Computed values

- loss of one O atom from adsorbed MoOF to the Mo(110) surface, leaving MoF* and O*, at a nitrogen precoverage of 7.1 atoms per nm², 1.12 nm² cell: rev-vdW-DF2 (remark: this method missed its lab check on clean surfaces' barriers; the layer rearranges into a higher form than its reference, and a lower one may exist; the barrier may be too high, as the path starts above the reactants' lowest state; the saddle has no imaginary mode on a rigid slab) activation barrier relative to the adsorbed reactant 0.35 eV, reverse activation energy relative to the separately adsorbed products 0.98 eV